Compound & Space group & System & Theory & Remark & Log10 of O's tracer diffusion coefficient (or its upper limit) at 1200 K with 2% of its sites empty, in dynamics under a universal potential [cm²/s] \\
\hline
LaCoO$_3$ & No. 11 & element: O, temperature: 1200, vacancies: 2 & PET-MAD, by classical dynamics & perhaps an upper limit & -6.53 \\